Simulation summary

At the PBEsol level, cubic titanium orthosilicate in F-43m shows a ν_VRH of 0.396, a longitudinal wave velocity of the polycrystalline aggregate of 8.952 km s⁻¹, a transverse sound velocity vt of the polycrystalline aggregate of 3.710 km s⁻¹ and a Debye temperature derived from elastic moduli of 456.3 K. At the r²SCAN+D3(BJ) level, monoclinic ordered InSe0.5S0.5 in P21/m (remark: doubtful) shows a ν_VRH of 0.269. At the PBEsol level, cubic potassium lead tantalum oxide (KPbTa2O6) in Fm-3m shows a ν_VRH of 0.310, a longitudinal wave velocity of the polycrystalline aggregate of 5.999 km s⁻¹, a transverse sound velocity vt of the polycrystalline aggregate of 3.150 km s⁻¹ and a Debye temperature derived from elastic moduli of 446.8 K. At the PBEsol level, orthorhombic intermetallic CoPt2Cu3 in Pmmm shows a ν_VRH of 0.333, a longitudinal wave velocity of the polycrystalline aggregate of 4.754 km s⁻¹, a transverse sound velocity vt of the polycrystalline aggregate of 2.381 km s⁻¹ and a Debye temperature derived from elastic moduli of 342.1 K. At the r2SCAN level, tetragonal intermetallic ZrFe2In in P4/mmm (remark: doubtful: it relaxed to a cell whose proportions differ from the given one's by over 8%) shows a ν_VRH of 0.336, a longitudinal wave velocity of the polycrystalline aggregate of 4.404 km s⁻¹, a transverse sound velocity vt of the polycrystalline aggregate of 2.188 km s⁻¹ and a Debye temperature derived from elastic moduli of 284.3 K. At the r2SCAN level, BaBiN3 in Pm-3m shows a ν_VRH of 0.338, a longitudinal wave velocity of the polycrystalline aggregate of 4.346 km s⁻¹, a transverse sound velocity vt of the polycrystalline aggregate of 2.152 km s⁻¹ and a Debye temperature derived from elastic moduli of 280.9 K. At the r2SCAN level, cubic yttrium tungsten copper oxide (YW4Cu3O12) in Im-3 (lattice parameters set to YCr4Cu3O12 values) shows a ν_VRH of 0.434. According to PBEsol, K2ZrTaS6 in Fm-3m has a ν_VRH of 0.288, a longitudinal wave velocity of the polycrystalline aggregate of 5.777 km s⁻¹, a transverse sound velocity vt of the polycrystalline aggregate of 3.153 km s⁻¹ and a Debye temperature derived from elastic moduli of 365.5 K. According to PBEsol, TaTi3C4 in Pm-3m has a ν_VRH of 0.213, a longitudinal wave velocity of the polycrystalline aggregate of 8.618 km s⁻¹, a transverse sound velocity vt of the polycrystalline aggregate of 5.203 km s⁻¹ and a Debye temperature derived from elastic moduli of 790.0 K. According to optPBE-vdW, Be4RuGe in F-43m has a ν_VRH of 0.314, a longitudinal wave velocity of the polycrystalline aggregate of 6.429 km s⁻¹, a transverse sound velocity vt of the polycrystalline aggregate of 3.350 km s⁻¹ and a Debye temperature derived from elastic moduli of 521.1 K. According to r2SCAN, W3Pt in Pm-3n has a ν_VRH of 0.345, a longitudinal wave velocity of the polycrystalline aggregate of 4.869 km s⁻¹, a transverse sound velocity vt of the polycrystalline aggregate of 2.369 km s⁻¹ and a Debye temperature derived from elastic moduli of 316.1 K. At the r2SCAN level, cubic intermetallic TiMnCoSn in F-43m shows a ν_VRH of 0.251, a longitudinal wave velocity of the polycrystalline aggregate of 6.409 km s⁻¹, a transverse sound velocity vt of the polycrystalline aggregate of 3.696 km s⁻¹ and a Debye temperature derived from elastic moduli of 511.1 K. According to PBEsol, C15 HfW2 in Fd-3m (lattice parameters set to TaW2 values) has a ν_VRH of 0.328, a longitudinal wave velocity of the polycrystalline aggregate of 4.929 km s⁻¹, a transverse sound velocity vt of the polycrystalline aggregate of 2.494 km s⁻¹ and a Debye temperature derived from elastic moduli of 323.5 K. According to PBEsol, cubic Ge1 Hf5 N8 in F-43m has a ν_VRH of 0.294, a longitudinal wave velocity of the polycrystalline aggregate of 6.029 km s⁻¹, a transverse sound velocity vt of the polycrystalline aggregate of 3.254 km s⁻¹ and a Debye temperature derived from elastic moduli of 466.4 K. According to r2SCAN, cubic sodium lithium nickel hydride (Na2LiNiH6) in Fm-3m has a ν_VRH of 0.187, a longitudinal wave velocity of the polycrystalline aggregate of 6.164 km s⁻¹, a transverse sound velocity vt of the polycrystalline aggregate of 3.823 km s⁻¹ and a Debye temperature derived from elastic moduli of 606.6 K. According to PBEsol, SrScNi2Ga2 in P-3m1 (on the lattice of SrScPt2Ga2) has a ν_VRH of 0.255, a longitudinal wave velocity of the polycrystalline aggregate of 4.071 km s⁻¹, a transverse sound velocity vt of the polycrystalline aggregate of 2.334 km s⁻¹ and a Debye temperature derived from elastic moduli of 283.6 K.